Relaxed structures from a DFT study of these cases:
- C on O's site with added H near the interface of amorphous HfO2 on amorphous InGaZn4O7
- C on O's site near the interface of amorphous HfO2 on amorphous InGaZn4O7

They can include metastable forms and reference structures, such as a clean host or a free molecule. Learned potentials proposed many of the starting structures, and made any amorphous part.

A periodic cell (CGa11Hf40In11O156Zn44, charge +2), relaxed in r2SCAN:
263
Lattice="11 0 0 0 11 0 0 0 26.5684" pbc="T T T"
O 4.393 8.609 0.14
O 10.948 7.113 0.552
O 2.952 6.468 0.659
In 1.479 2.511 0.849
O 6.779 8.972 0.918
O 9.716 9.496 0.868
Zn 7.338 7.112 1.114
Zn 0.153 10.786 1.053
O 6.176 5.551 1.309
Zn 5.911 1.792 1.423
Zn 2.854 8.367 1.432
O 1.288 4.472 1.474
O 1.867 9.971 1.457
O 5.174 10.979 1.529
In 7.995 10.517 1.584
O 10.868 1.567 2.028
Zn 4.431 6.022 1.962
Zn 3.327 0.059 2.146
Zn 10.168 7.935 2.166
O 7.807 1.444 2.318
O 2.631 1.859 2.479
Zn 5.543 9.153 2.504
O 5.42 3.232 2.591
O 8.921 4.131 2.647
Zn 6.948 4.359 2.659
Ga 9.312 2.366 2.759
O 8.429 7.262 2.788
O 4.24 7.816 2.863
Zn 1.487 5.191 3.205
O 3.463 5.435 3.612
O 0.13 6.526 3.645
O 7.053 9.961 3.585
Zn 0.993 1.848 3.72
In 3.741 3.221 3.723
O 10.251 9.194 3.892
O 3.997 10.609 4.008
In 9.072 5.707 4.093
Zn 5.8 0.257 4.366
O 1.728 3.537 4.434
Zn 8.215 8.675 4.426
O 9.966 1.897 4.51
O 7.118 4.883 4.586
Ga 3.62 7.086 4.568
O 2.196 8.387 4.57
Ga 0.409 7.989 4.742
Zn 10.134 10.959 4.693
O 5.031 2.082 5.045
O 1.268 0.311 5.122
Ga 2.75 10.06 5.168
Zn 6.382 3.374 5.432
O 8.258 7.201 5.684
O 5.031 7.406 5.714
O 10.056 4.981 5.849
Zn 1.049 4.713 5.879
Zn 6.526 6.182 5.977
Zn 9.57 3.09 6.08
O 8.934 10.426 6.119
O 2.372 6.116 6.249
O 6.032 10.86 6.384
O 0.089 7.98 6.548
Ga 1.173 1.369 6.661
O 7.78 2.442 6.727
Zn 5.391 9.006 6.732
Zn 4.672 1.294 6.757
Ga 7.713 0.525 6.92
O 0.467 3.025 6.92
O 5.447 4.592 6.862
O 3.339 9.547 6.876
In 9.499 6.6 7.31
O 2.85 1.169 7.428
Zn 3.771 5.361 7.359
Zn 10.247 9.619 7.369
Zn 1.943 7.649 7.536
O 0.085 0.385 7.785
O 7.792 5.467 8.107
In 6.639 3.648 8.37
O 6.409 8.344 8.364
Ga 2.673 10.473 8.447
O 5.249 2.04 8.488
Zn 0.708 3.947 8.643
O 7.711 0.285 8.742
O 10.873 5.703 8.657
O 9.444 8.432 8.749
O 2.688 4.176 8.835
O 3.524 6.949 8.78
O 1.457 9.113 8.794
Zn 3.333 2.359 9.169
Zn 4.697 8.366 9.407
Ga 0.26 1.025 9.517
Zn 5.775 0.534 9.556
O 4.22 10.255 9.57
In 6.884 6.439 9.659
In 7.748 9.357 9.748
O 2.058 0.77 9.863
O 10.753 2.738 9.907
O 5.444 4.884 10.032
In 3.425 5.537 10.309
In 10.976 8.997 10.294
O 7.354 3.029 10.381
Ga 10.539 5.853 10.448
O 10.109 10.947 10.433
Zn 8.265 1.283 10.455
O 5.966 7.841 10.875
O 4.027 2.162 11.033
O 8.683 5.956 10.963
O 0.562 7.216 11.119
O 6.87 10.939 11.085
Zn 5.562 3.325 11.335
C 0.459 4.396 11.533
O 8.916 8.84 11.477
In 3.359 10.899 11.491
Zn 8.302 4.174 11.582
O 1.751 4.414 11.599
O 1.634 9.736 11.922
Zn 10.632 2.616 11.985
O 3.674 6.583 12.2
Zn 2.091 7.886 12.189
O 9.037 1.563 12.35
Zn 9.396 10.58 12.266
Zn 2.703 2.457 12.391
Zn 8.393 7.344 12.554
Ga 5.144 7.816 12.619
O 4.692 9.625 12.57
Zn 6.369 10.711 12.938
O 0.999 1.685 12.989
O 5.189 4.003 13.158
O 3.73 0.883 13.434
O 6.63 6.981 13.401
O 8.253 4.062 13.489
Zn 0.351 5.619 13.51
Zn 1.072 10.773 13.695
O 6.525 1.595 13.811
Zn 3.662 5.122 13.768
O 1.425 7.146 13.826
Zn 6.57 5.06 13.931
O 9.64 6.586 13.921
O 10.207 9.937 13.874
Ga 8.254 2.247 13.958
O 2.887 3.269 14.186
O 7.173 9.559 14.284
Zn 10.759 8.162 14.46
Zn 4.077 10.203 14.586
Hf 4.789 2.21 14.666
O 10.864 4.197 14.716
O 4.535 8.089 14.662
O 2.197 9.658 14.908
Hf 1.123 2.633 14.971
O 9.36 1.483 15.215
Hf 8.755 10.281 15.39
Hf 9.222 5.207 15.492
O 3.041 5.709 15.486
Hf 2.601 7.685 15.523
Hf 6.521 7.82 15.547
O 1.04 0.813 15.605
O 7.257 5.845 15.616
O 4.74 0.662 15.997
O 5.008 3.733 16.021
O 8.501 8.283 16.096
O 8.138 3.654 16.172
O 0.668 7.812 16.215
O 7.512 0.433 16.496
O 10.307 9.919 16.584
O 1.851 3.252 16.749
Hf 1.351 10.288 16.927
O 5.37 6.571 17.004
O 5.867 9.098 16.982
Hf 3.342 4.607 17.19
O 9.801 5.996 17.2
O 2.928 8.804 17.228
Hf 8.703 1.991 17.281
Hf 6.557 4.667 17.397
Hf 10.142 8.011 17.544
Hf 5.836 0.074 17.66
O 10.21 3.479 18.046
O 1.98 0.719 18.108
Hf 4.497 7.908 18.226
O 10.191 0.98 18.265
O 7.232 2.882 18.343
O 2.973 6.258 18.317
Hf 0.892 2.303 18.516
O 4.87 4.256 18.51
O 7.641 5.746 18.713
O 0.334 9.419 18.674
O 7.55 0.366 18.938
O 8.728 8.679 18.903
O 4.783 9.868 18.981
O 5.085 1.481 19.197
O 2.304 3.828 19.152
Hf 9.506 5.064 19.218
O 0.299 6.9 19.321
Hf 9.378 10.597 19.595
O 5.65 7.415 19.851
Hf 4.17 3.218 20.114
Hf 1.821 5.682 20.103
Hf 7.201 1.988 20.346
Hf 7.661 7.73 20.338
O 8.637 3.623 20.399
Hf 1.078 8.773 20.41
O 0.634 1.997 20.508
O 2.761 7.563 20.634
O 2.399 10.315 20.568
Hf 4.353 10.966 20.558
O 10.941 4.673 20.719
O 8.992 1.126 20.843
O 8.967 6.402 20.917
O 5.881 3.418 21.106
O 10.882 10.349 21.073
O 3.333 1.667 21.193
O 3.53 4.954 21.193
O 8.357 9.523 21.275
O 6.169 0.507 21.414
Hf 10.026 2.734 21.588
Hf 4.685 7.394 21.696
Hf 1.583 0.714 21.861
O 4.697 9.455 21.908
O 10.946 7.981 22.069
O 6.704 8.007 22.185
O 1.39 5.932 22.313
Hf 10.195 5.907 22.488
O 5.737 5.887 22.628
O 7.827 2.528 22.658
Hf 6.568 10.058 22.756
O 10.829 1.154 22.947
O 1.7 3.222 22.939
Hf 9.889 9.871 22.873
Hf 6.527 4.073 22.979
O 1.625 9.714 23.012
O 10.284 3.952 23.203
Hf 2.919 4.649 23.15
O 8.264 5.496 23.433
O 3.563 7.291 23.374
Hf 1.532 7.7 23.478
O 4.609 3.478 23.626
O 8.279 10.892 23.56
O 2.365 0.979 23.794
O 8.834 8.27 23.787
Hf 7.103 7.08 24.112
O 5.721 0.581 24.221
Hf 0.527 2.461 24.506
O 10.941 6.716 24.476
O 6.045 8.887 24.521
Hf 7.748 1.512 24.662
O 10.776 9.681 24.752
Hf 4.058 1.882 24.86
Zn 9.132 4.147 24.91
O 2.439 5.681 24.851
O 7.18 3.583 24.968
Hf 1.843 10.424 25.025
O 9.537 2.094 25.107
O 5.592 6.104 25.248
O 2.136 8.403 25.298
Hf 3.907 7.154 25.479
O 2.395 2.922 25.576
O 10.977 4.104 25.739
Hf 9.843 8.1 25.652
O 3.664 0.03 25.78
O 8.183 6.999 25.916
O 0.815 0.887 26.053
Hf 5.555 10.18 26.079
O 7.278 0.396 26.321
Zn 5.904 4.399 26.267
O 5.114 2.6 26.377
Hf 1.086 5.639 26.409

A periodic cell (CGa11Hf40In11O156Zn44, charge +2), relaxed in r2SCAN:
263
Lattice="11 0 0 0 11 0 0 0 26.5684" pbc="T T T"
O 4.379 8.618 0.14
O 10.942 7.115 0.551
O 2.944 6.465 0.654
In 1.478 2.507 0.842
O 6.773 8.963 0.906
O 9.704 9.495 0.865
Zn 0.141 10.783 1.043
Zn 7.338 7.105 1.108
O 6.175 5.547 1.304
Zn 5.92 1.779 1.404
Zn 2.839 8.36 1.437
O 1.859 9.97 1.437
O 1.281 4.464 1.47
O 5.175 10.969 1.535
In 7.981 10.504 1.588
Zn 4.427 6.012 1.948
O 10.868 1.555 2.022
Zn 3.324 0.045 2.133
Zn 10.156 7.929 2.16
O 7.805 1.421 2.342
O 2.636 1.849 2.461
Zn 5.533 9.123 2.493
O 5.438 3.216 2.579
O 8.938 4.114 2.619
Zn 6.964 4.345 2.63
Ga 9.313 2.348 2.757
O 8.425 7.242 2.785
O 4.221 7.796 2.853
Zn 1.488 5.159 3.206
O 3.465 5.397 3.581
O 0.128 6.494 3.638
O 7.041 9.926 3.58
Zn 0.998 1.822 3.7
In 3.754 3.198 3.703
O 10.24 9.165 3.886
O 3.987 10.602 4.004
In 9.09 5.68 4.078
Zn 5.798 0.236 4.342
O 1.74 3.496 4.441
Zn 8.211 8.65 4.429
O 9.964 1.875 4.507
O 2.177 8.371 4.518
O 7.144 4.854 4.556
Ga 3.586 7.045 4.559
Ga 0.402 7.96 4.73
Zn 10.122 10.935 4.68
O 5.049 2.061 5.022
O 1.25 0.276 5.082
Ga 2.735 10.029 5.143
Zn 6.41 3.343 5.398
O 8.271 7.167 5.685
O 5.034 7.379 5.659
O 10.068 4.95 5.844
Zn 1.058 4.679 5.874
Zn 6.529 6.167 5.915
Zn 9.567 3.061 6.08
O 8.91 10.38 6.093
O 2.391 6.11 6.157
O 6.016 10.828 6.374
O 0.101 7.948 6.542
Ga 1.173 1.347 6.608
Zn 4.669 1.278 6.726
O 7.779 2.397 6.72
Zn 5.391 8.966 6.683
O 5.494 4.579 6.814
O 3.297 9.455 6.85
Ga 7.701 0.482 6.908
O 0.446 2.983 6.93
Zn 3.784 5.309 7.261
In 9.516 6.557 7.31
Zn 10.221 9.57 7.343
O 2.847 1.085 7.355
Zn 1.983 7.662 7.486
O 0.055 0.353 7.714
O 7.848 5.393 8.13
In 6.628 3.615 8.343
O 6.412 8.295 8.295
Ga 2.676 10.426 8.415
O 5.243 2 8.47
Zn 0.762 3.946 8.631
O 2.735 4.085 8.582
O 7.712 0.238 8.737
O 10.891 5.684 8.666
O 3.536 6.925 8.684
O 9.436 8.428 8.754
O 1.442 9.096 8.807
Zn 3.325 2.326 9.128
Zn 4.709 8.306 9.343
Ga 0.278 1.007 9.406
Zn 5.767 0.486 9.518
O 4.227 10.203 9.534
In 6.9 6.385 9.625
In 7.698 9.298 9.739
O 2.075 0.746 9.799
O 10.866 2.726 9.954
O 5.406 4.886 9.977
In 3.335 5.493 10.185
In 10.951 9.032 10.304
Zn 8.191 1.261 10.45
O 7.329 3.024 10.368
O 10.166 0.031 10.497
Ga 10.613 5.837 10.467
O 6.055 7.85 10.806
O 3.984 2.194 11.018
O 8.759 5.912 10.982
O 6.84 10.92 11.086
C 1.353 4.983 11.23
O 0.484 7.282 11.215
Zn 5.519 3.373 11.313
O 8.904 8.837 11.456
In 3.38 10.864 11.457
Zn 8.301 4.14 11.571
Zn 10.715 2.135 11.772
O 1.642 9.778 11.944
O 3.718 6.66 12.187
Zn 2.129 7.911 12.173
Zn 9.255 10.548 12.281
O 8.969 1.558 12.351
O 1.532 4.652 12.429
Zn 2.81 2.373 12.497
Ga 5.193 7.812 12.532
O 4.708 9.589 12.524
Zn 8.456 7.311 12.553
O 1.032 1.733 13.011
Zn 6.311 10.76 12.959
O 5.169 4.027 13.144
O 3.835 0.839 13.414
O 6.644 7.014 13.387
O 8.255 4.095 13.477
Zn 3.615 5.143 13.678
Zn 1.069 10.77 13.722
O 6.542 1.628 13.843
Zn 0.458 5.715 13.776
Zn 6.552 5.087 13.923
O 1.454 7.318 13.863
O 10.186 9.997 13.862
Ga 8.265 2.292 13.979
O 9.667 6.636 13.974
O 2.941 3.186 14.28
O 7.173 9.61 14.287
Zn 10.767 8.245 14.505
Zn 4.079 10.203 14.615
Hf 4.82 2.225 14.731
O 4.539 8.187 14.747
O 10.819 4.214 14.795
Hf 1.117 2.676 15.009
O 2.185 9.714 14.98
O 9.362 1.518 15.233
O 3.01 5.717 15.422
Hf 8.75 10.314 15.407
Hf 9.195 5.259 15.517
O 1.032 0.863 15.624
O 7.223 5.881 15.616
Hf 2.616 7.717 15.562
Hf 6.504 7.862 15.553
O 4.739 0.684 16.04
O 5.036 3.768 16.037
O 8.491 8.322 16.111
O 8.114 3.688 16.178
O 0.676 7.76 16.253
O 7.515 0.46 16.519
O 10.347 9.912 16.542
O 1.825 3.318 16.777
O 5.324 6.59 17.003
O 5.892 9.111 17.033
Hf 1.363 10.343 16.963
Hf 3.337 4.66 17.169
O 9.762 6.022 17.241
Hf 8.697 2.032 17.292
O 2.915 8.861 17.276
Hf 6.539 4.7 17.41
Hf 10.149 8.039 17.552
Hf 5.843 0.092 17.694
O 1.991 0.786 18.13
O 10.18 3.501 18.076
Hf 4.487 7.943 18.244
O 10.189 0.993 18.251
O 2.943 6.294 18.286
O 7.228 2.922 18.362
Hf 0.879 2.35 18.535
O 4.846 4.286 18.51
O 7.606 5.793 18.741
O 0.317 9.468 18.685
O 8.726 8.713 18.91
O 7.544 0.394 18.958
O 4.78 9.896 19.007
O 5.087 1.508 19.217
O 2.291 3.862 19.172
Hf 9.467 5.087 19.241
O 0.308 6.954 19.34
Hf 9.378 10.624 19.604
O 5.634 7.435 19.859
Hf 4.156 3.244 20.114
Hf 1.808 5.711 20.107
Hf 7.648 7.753 20.33
Hf 7.187 2.011 20.363
O 8.611 3.659 20.433
Hf 1.07 8.794 20.415
O 0.62 2.022 20.518
O 2.761 7.587 20.628
O 2.39 10.342 20.575
Hf 4.344 10.994 20.58
O 10.925 4.704 20.719
O 8.988 1.158 20.845
O 8.961 6.437 20.92
O 5.865 3.444 21.112
O 10.874 10.371 21.085
O 3.321 1.696 21.201
O 3.524 4.985 21.197
O 8.345 9.549 21.283
O 6.162 0.529 21.431
Hf 10.016 2.759 21.599
Hf 4.676 7.412 21.703
Hf 1.572 0.737 21.868
O 4.689 9.475 21.92
O 10.938 8.003 22.075
O 6.698 8.021 22.182
O 1.381 5.951 22.311
Hf 10.181 5.931 22.495
O 5.726 5.907 22.641
O 7.808 2.536 22.667
Hf 6.567 10.068 22.757
O 1.685 3.233 22.936
Hf 9.879 9.884 22.88
O 10.816 1.173 22.954
Hf 6.516 4.091 22.983
O 1.621 9.728 23.018
Hf 2.906 4.661 23.148
O 10.273 3.974 23.211
O 8.251 5.508 23.427
O 3.552 7.309 23.378
Hf 1.522 7.715 23.482
O 4.597 3.494 23.629
O 8.271 10.903 23.576
O 2.358 0.991 23.797
O 8.826 8.278 23.787
Hf 7.091 7.09 24.111
O 5.712 0.591 24.228
Hf 0.514 2.475 24.509
O 10.931 6.724 24.474
O 6.041 8.898 24.522
Hf 7.735 1.526 24.668
O 2.425 5.691 24.847
O 10.769 9.687 24.756
Hf 4.05 1.892 24.856
Zn 9.12 4.164 24.917
O 7.172 3.599 24.972
Hf 1.837 10.432 25.029
O 9.524 2.107 25.113
O 5.582 6.116 25.253
O 2.123 8.411 25.303
Hf 3.894 7.162 25.48
O 2.385 2.935 25.572
O 10.963 4.114 25.741
Hf 9.835 8.103 25.651
O 3.656 0.042 25.787
O 8.181 6.993 25.911
O 0.803 0.896 26.049
Hf 5.545 10.186 26.079
O 7.26 0.416 26.337
Zn 5.889 4.405 26.263
O 5.103 2.606 26.375
Hf 1.079 5.64 26.411

A periodic cell (CGa11Hf40In11O156Zn44, charge +2), relaxed in r2SCAN:
263
Lattice="11 0 0 0 11 0 0 0 26.5684" pbc="T T T"
O 4.409 8.623 0.122
O 10.958 7.127 0.55
O 2.965 6.485 0.651
In 1.474 2.53 0.845
O 6.797 8.99 0.892
O 9.724 9.508 0.866
Zn 0.156 10.801 1.04
Zn 7.342 7.126 1.105
O 6.178 5.563 1.297
Zn 5.897 1.817 1.425
Zn 2.857 8.386 1.381
O 1.873 9.985 1.439
O 5.176 0.001 1.503
O 1.305 4.492 1.48
In 8.004 10.542 1.566
Zn 4.423 6.004 1.945
O 10.862 1.579 2.018
Zn 3.328 0.079 2.128
Zn 10.18 7.95 2.168
O 7.793 1.47 2.299
O 2.622 1.872 2.48
Zn 5.558 9.194 2.462
O 5.388 3.264 2.585
O 8.921 4.144 2.622
Zn 6.945 4.359 2.637
Ga 9.306 2.378 2.747
O 8.433 7.276 2.78
O 4.28 7.836 2.826
Zn 1.469 5.194 3.226
O 3.445 5.474 3.626
O 0.124 6.539 3.646
O 7.059 9.981 3.567
Zn 0.982 1.859 3.716
In 3.724 3.231 3.739
O 10.264 9.199 3.898
O 3.999 10.597 3.976
In 9.072 5.711 4.074
Zn 5.791 0.261 4.364
O 1.715 3.545 4.445
Zn 8.229 8.699 4.411
O 9.952 1.906 4.498
Ga 3.638 7.164 4.476
O 7.112 4.878 4.556
O 2.198 8.403 4.583
Zn 10.136 10.968 4.69
Ga 0.414 7.984 4.762
O 1.266 0.334 5.119
O 5.009 2.087 5.054
Ga 2.75 10.093 5.161
Zn 6.365 3.381 5.433
O 8.221 7.217 5.671
O 10.019 4.979 5.845
O 4.915 7.325 5.815
Zn 1.026 4.667 5.933
Zn 6.546 6.189 5.928
Zn 9.534 3.088 6.076
O 8.917 10.439 6.1
O 2.24 6.085 6.371
O 6.028 10.857 6.361
O 0.011 7.974 6.546
Ga 1.152 1.372 6.674
O 7.751 2.444 6.72
Zn 4.633 1.26 6.759
O 5.479 4.644 6.849
Zn 5.357 9.015 6.765
Ga 7.693 0.53 6.911
O 0.404 3.008 6.949
O 3.412 9.686 6.851
Zn 3.953 5.745 7.168
In 9.456 6.588 7.304
Zn 10.189 9.613 7.367
O 2.817 1.209 7.457
Zn 1.677 7.42 7.728
O 0.097 0.333 7.781
O 7.823 5.438 8.149
In 6.61 3.649 8.378
O 6.386 8.325 8.355
Ga 2.646 10.443 8.439
O 5.231 2.036 8.48
O 10.934 5.784 8.644
O 7.695 0.273 8.729
Zn 0.647 3.935 8.691
O 3.531 6.942 8.79
O 9.414 8.422 8.755
O 1.455 9.05 8.804
O 2.552 4.093 9.052
Zn 3.304 2.334 9.182
Zn 4.684 8.366 9.428
Ga 0.235 1 9.508
Zn 5.756 0.538 9.558
O 4.204 10.248 9.568
In 6.884 6.427 9.671
In 7.723 9.349 9.754
O 2.024 0.717 9.869
O 10.649 2.686 9.88
O 5.454 4.864 10.027
In 3.431 5.496 10.287
In 10.959 8.995 10.309
Zn 8.267 1.276 10.433
O 7.345 3.015 10.387
Ga 10.52 5.864 10.444
O 10.082 10.927 10.43
O 5.975 7.845 10.873
O 4.024 2.118 11.047
O 8.668 5.952 10.964
O 0.543 7.214 11.134
O 6.858 10.933 11.075
Zn 5.559 3.295 11.338
O 8.899 8.826 11.481
In 3.345 10.887 11.491
Zn 8.316 4.157 11.579
C 0.362 4.375 11.552
O 1.636 4.455 11.732
O 1.623 9.722 11.929
Zn 10.585 2.584 11.972
O 3.674 6.569 12.173
Zn 2.098 7.872 12.173
Zn 9.362 10.561 12.27
O 9.004 1.527 12.358
Zn 2.688 2.444 12.388
Zn 8.39 7.33 12.561
Ga 5.139 7.807 12.614
O 4.685 9.615 12.563
Zn 6.36 10.706 12.93
O 0.979 1.683 12.979
O 5.18 3.994 13.149
O 3.709 0.866 13.447
O 6.62 6.971 13.4
O 8.243 4.053 13.491
Zn 0.384 5.634 13.514
Zn 1.069 10.768 13.691
O 6.508 1.586 13.808
Zn 3.655 5.114 13.752
O 1.44 7.167 13.83
Zn 6.561 5.048 13.932
O 9.651 6.583 13.916
O 10.204 9.933 13.872
Ga 8.239 2.236 13.959
O 2.885 3.257 14.183
O 7.171 9.556 14.275
Zn 10.766 8.164 14.455
Zn 4.07 10.195 14.585
Hf 4.776 2.201 14.665
O 10.872 4.203 14.703
O 4.53 8.089 14.659
O 2.192 9.659 14.92
Hf 1.116 2.629 14.959
O 9.356 1.484 15.215
Hf 8.753 10.278 15.384
Hf 9.226 5.2 15.48
O 3.04 5.704 15.47
Hf 2.604 7.682 15.529
Hf 6.519 7.816 15.54
O 1.032 0.813 15.602
O 7.26 5.843 15.611
O 4.733 0.661 16.003
O 5.011 3.731 16.015
O 8.496 8.283 16.092
O 8.139 3.653 16.174
O 0.669 7.811 16.217
O 7.507 0.434 16.485
O 10.303 9.918 16.58
O 1.849 3.25 16.74
Hf 1.348 10.29 16.922
O 5.37 6.573 16.997
O 5.864 9.097 16.974
Hf 3.345 4.602 17.174
O 9.802 5.994 17.189
O 2.927 8.809 17.235
Hf 8.7 1.987 17.28
Hf 6.562 4.672 17.392
Hf 10.138 8.011 17.534
Hf 5.836 0.074 17.652
O 10.212 3.48 18.044
O 1.986 0.719 18.103
Hf 4.498 7.911 18.222
O 10.2 0.982 18.256
O 7.238 2.894 18.345
O 2.97 6.257 18.295
Hf 0.898 2.304 18.505
O 4.872 4.26 18.501
O 7.646 5.756 18.71
O 0.327 9.423 18.672
O 7.564 0.382 18.922
O 8.726 8.686 18.894
O 4.794 9.867 18.98
O 2.311 3.828 19.143
O 5.09 1.484 19.189
Hf 9.512 5.066 19.209
O 0.305 6.904 19.315
Hf 9.387 10.6 19.586
O 5.656 7.412 19.842
Hf 4.175 3.222 20.105
Hf 1.832 5.687 20.085
Hf 7.21 1.995 20.339
Hf 7.667 7.728 20.324
O 8.643 3.633 20.399
Hf 1.084 8.775 20.4
O 0.643 2.003 20.502
O 2.776 7.569 20.606
O 2.406 10.316 20.56
Hf 4.36 10.972 20.552
O 10.95 4.678 20.712
O 9.002 1.133 20.834
O 8.979 6.408 20.907
O 5.886 3.423 21.098
O 10.892 10.355 21.067
O 3.339 1.671 21.189
O 3.537 4.963 21.179
O 8.364 9.528 21.267
O 6.179 0.51 21.403
Hf 10.036 2.74 21.579
Hf 4.692 7.403 21.683
Hf 1.589 0.716 21.851
O 4.706 9.46 21.901
O 10.952 7.992 22.066
O 6.714 8.01 22.171
O 1.399 5.949 22.303
Hf 10.208 5.911 22.472
O 7.833 2.533 22.649
O 5.739 5.895 22.621
Hf 6.584 10.06 22.739
O 10.839 1.165 22.94
O 1.716 3.246 22.942
Hf 9.897 9.879 22.866
Hf 6.537 4.083 22.967
O 1.636 9.724 23.009
Hf 2.936 4.672 23.14
O 10.295 3.959 23.197
O 8.273 5.505 23.419
O 3.564 7.296 23.36
Hf 1.533 7.711 23.477
O 8.288 10.902 23.548
O 4.619 3.491 23.62
O 2.364 0.996 23.788
O 8.838 8.282 23.784
Hf 7.114 7.086 24.1
O 5.73 0.591 24.211
Hf 0.54 2.473 24.496
O 10.948 6.723 24.474
O 6.049 8.892 24.504
Hf 7.759 1.524 24.646
O 10.785 9.685 24.746
O 2.449 5.693 24.849
Hf 4.062 1.897 24.851
Zn 9.145 4.157 24.903
O 7.191 3.595 24.956
Hf 1.85 10.437 25.018
O 9.547 2.106 25.097
O 5.601 6.113 25.236
O 2.147 8.415 25.295
Hf 3.921 7.167 25.461
O 2.404 2.93 25.579
Hf 9.848 8.107 25.649
O 10.989 4.113 25.742
O 3.673 0.041 25.765
O 8.191 7.001 25.909
O 0.821 0.9 26.046
Hf 5.569 10.198 26.052
O 7.293 0.404 26.3
Zn 5.915 4.411 26.25
O 5.124 2.613 26.366
Hf 1.095 5.651 26.407
